{"formula": "Zr4CuAu3AlGa3", "sg": "R3m", "xc": "MACE-MPA-0 (machine-learned potential)", "formation energy from the elements [eV atom⁻¹]": -0.43}
{"formula": "Ti₄Co₁₆Cu₃Ni", "sg": "P4̄3m, no. 215", "xc": "PBEsol", "density of states within about 0.4 eV of the Fermi energy [states/eV per atom]": 1.258, "spin polarisation near the Fermi level [%]": -53.79, "largest atomic spin magnetic moment [Bohr magnetons]": 1.225, "TiCo₄Cu–TiCo₄Ni mixing energy (F4̄3m endmembers as reference) [meV per atom]": -0.313}
{"formula": "Y₃RuO₆", "sg": "R3̄, no. 148", "case": "neutral yttrium on the ruthenium site (site 1 of 2), calculated in a cell of 40 atoms", "xc": "PBEsol", "total magnetization of the cell [Bohr magnetons]": 3, "largest atomic spin magnetic moment [Bohr magnetons]": 0.896}
{"formula": "InSbGeTe₄", "case": "nickel-for-indium substitution in a sheet, 1/4 substitution", "xc": "HSE06", "calculated maximum gap around the Fermi energy [eV]": 0.406, "calculated HOMO-LUMO gap [eV]": 0.000, "largest atomic spin magnetic moment [Bohr magnetons]": 1.128}
{"formula": "AgAl5", "sg": "P4/mmm", "xc": "r²SCAN", "density of states within about 0.4 eV of the Fermi energy [states/eV per atom]": 0.353}
{"formula": "Ti3Te4", "sg": "C2/m", "xc": "r²SCAN", "calculated band gap [eV]": 0.00}
{"formula": "Hf₂TiN₂O₃", "sg": "Amm2, no. 38", "case": "neutral hafnium monovacancy (site 1 of 3), calculated in a cell of 48 atoms", "xc": "HISS", "calculated maximum gap around the Fermi energy [eV]": 2.846, "calculated HOMO-LUMO gap [eV]": 2.846, "total magnetization of the cell [Bohr magnetons]": 4, "largest atomic spin magnetic moment [Bohr magnetons]": 1.553}
{"formula": "α-MoO3", "sg": "Pnma", "case": "Ge substituting for Mo, 25% Ge", "xc": "r²SCAN+rVV10", "total magnetization of the cell [Bohr magnetons]": 2, "largest atomic spin magnetic moment [Bohr magnetons]": 0.829}
{"formula": "K₂SrZn₂SeS₃", "sg": "Cm, no. 8", "xc": "r²SCAN", "formation energy from the elements [eV atom⁻¹]": -1.44}
{"formula": "half-Heusler TiIrAs", "sg": "F4̄3m, no. 216", "case": "(110) facet, film thickness 4.2 Å", "xc": "MACE-MPA-0 (machine-learned potential)", "γ_surf [J m⁻²]": 1.41}
{"formula": "Hf₄MoC₅", "sg": "R3̄m, no. 166", "case": "neutral carbon monovacancy (site 2 of 3), 30-atom supercell, elemental reference states", "xc": "r²SCAN", "defect formation enthalpy ΔH_f [eV]": 1.78}
{"formula": "MnRh2TeO8", "sg": "P2/m", "case": "neutral Mn-on-Rh antisite, 24-atom cell, from the pure elements", "xc": "r²SCAN", "defect formation enthalpy ΔH_f [eV]": -3.17}
{"formula": "Cd4ZnS5", "sg": "Cm", "xc": "r²SCAN+D4", "calculated maximum gap around the Fermi energy [eV]": 1.644, "calculated HOMO-LUMO gap [eV]": 1.644}
{"formula": "In7N2PAs4", "sg": "Imm2", "case": "neutral As vacancy (site 4 of 4), 28-atom cell, from the pure elements", "xc": "HSE06", "remark": "doubtful: it includes the strain energy of another functional's geometry", "defect formation enthalpy ΔH_f [eV]": 2.15}
{"formula": "ScPtZn", "sg": "Cmcm, no. 63", "case": "neutral zinc monovacancy, calculated in a cell of 36 atoms", "xc": "r²SCAN", "density of states within about 0.4 eV of the Fermi energy [states/eV per atom]": 0.476}
{"formula": "HfPtPd2", "sg": "P4/mmm", "xc": "r²SCAN+D3(BJ)-ATM", "remark": "doubtful: the average over energy may be far from the value at the Fermi level itself, and can even change the other way", "density of states within about 0.4 eV of the Fermi energy [states/eV per atom]": 0.301}